Calculated properties

disordered RuO2 layer on Ru(0001), with 3.8 OH per nm² (a model of ruthenium's native oxide), carrying the product of O-H* + Mo(NMe2)4 → O-Mo(NMe2)3* + HNMe2, H2 adsorbed, 1.57 nm² periodic slab model | r2SCAN+rVV10 (remark: one patch of a glass that a learned potential made; the precursor's own reaction is doubtful) | shortest hydrogen–ruthenium distance, from the molecule to the surface 3.22 Å | sum of the Bader net atomic charges over the adsorbed molecule 0.00 e
bare Ru(0001) slab, tetrakis(dimethylamido)hafnium adsorbed on a full inhibitor layer of pentanenitrile (bound by BuCN → C5H8N* + ½ H2; 2.5 per nm²), 1.57 nm² periodic slab model | r2SCAN+rVV10 | shortest hydrogen–ruthenium distance, from the molecule to the surface 2.69 Å | z(Hf, precursor) − z(top heavy atom, undisturbed layer) 3.0 Å | sum of the Bader net atomic charges over the adsorbed molecule 0.01 e
TiN(111), with a full layer of O in the places of the next N, and H on one O in three, carrying the product of O-H* + Ru(acac)2(CO)2 → O-Ru(acac)(CO)2* + Hacac, H2 adsorbed, 1.62 nm² cell | r2SCAN+rVV10 (remark: the precursor's own reaction is doubtful) | shortest hydrogen–ruthenium distance, from the molecule to the surface 2.58 Å | sum of the Bader net atomic charges over the adsorbed molecule -0.01 e
amorphous SiO2 with 4.1 OH per nm², carrying the product of O-H* + Ru(EtCp)(NC4H4) → O-Ru(EtCp)* + pyrrole, H2 adsorbed, 1.45 nm² cell | r2SCAN+rVV10 (remark: one patch of a glass that a learned potential made; the precursor's own reaction is doubtful; the slab has a lower form) | shortest hydrogen–ruthenium distance, from the molecule to the surface 1.74 Å | relative lengthening of the adsorbate's most stretched H-H bond on adsorption 15 % | sum of the Bader net atomic charges over the adsorbed molecule -0.02 e